D019 Ni₃Sn(0001) slab, 4.2-Å-thick slab; SevenNet-l3i5 (machine-learned potential); surface energy γ: 1.2 J m-2
Si₂CN₄(100) slab (space group Aea2), 13.8-Å-thick slab; PBE0@PBE; ionization energy: 7.8 eV
Cu4BN2Cl (space group P4/mmm), neutral Cl-on-N antisite, 32-atom cell; DFT-PBEsol; largest atomic shift in the host crystal: 0.565 angstrom
Li₂Sc₂TeSe₃ (space group R3m); DFT-PBEsol (remark: doubtful: the cell and its end members may not have kept one structure); ΔE_mix vs. R3m LiScTe₂ and R3m LiScSe₂: 9.346 meV atom⁻¹
Ga₂Al₃P₃As₂ (space group Imm2), neutral Ga-on-Al antisite defect (site 2 of 2), 30-atom cell, chemical potentials of the pure elements; DFT-PBE; E_f: 0.4 eV
L12-ordered Fe₃Pt; revPBE; total magnetic moment per atom: 2.1 μ_B/atom [experimental value: saturation moment per atom 2.24 μB (Cu3Au type, 0 K, ordered state)]
ZrVTeS₇ (space group P1); SevenNet-l3i5 (machine-learned potential); formation enthalpy: -0.5 eV per atom
InGaS2 (space group Pmn21); DFT-PBE; electron effective mass m*: 0.26 m_0
In3As2Sb (space group I-4m2); DFT-PBE; calculated HOMO-LUMO energy gap ΔE_HL: 0.000 eV
HZO (space group P4̄m2), neutral vacancy on the Hf sublattice, 24-atom supercell; AM05; calculated width of the largest electronic gap close to E_F: 3.084 eV; calculated HOMO-LUMO energy gap ΔE_HL: 0.024 eV
HfZrS₄ (space group C2/m), sheet, 1 ML; optB88-vdW; calculated min. direct gap: 1.134 eV
PtNiGeSi(010) slab (space group P2₁/m), 7.2-Å-thick slab; PET-OMat-S (machine-learned potential); surface energy γ: 1.3 J m-2
TiNiSi₂(100) slab (space group Pmn2₁), 5.7-Å-thick slab; DFT-PBE; electronic density of states near the Fermi level (within about 0.2 eV): 0.750 states/eV per atom
BaSnZr₂O₆ (space group Pmm2), Au atom occupying a Sn lattice site, 1 out of 4; r2SCAN+rVV10; total magnetic moment per cell: 1 Bohr magnetons; largest local spin magnetic moment μ_spin: 0.212 Bohr magnetons
WSeTe (space group P63mc), P substituting for Se, 1 in 8; r2SCAN+rVV10 (remark: doubtful: it includes the strain energy of another functional's geometry); substitution energy E_sub: 1.1 eV
CeIr₂P₂ (space group P4/nmm); PET-OMat-S (machine-learned potential); mean atomic volume: 17 Å³/atom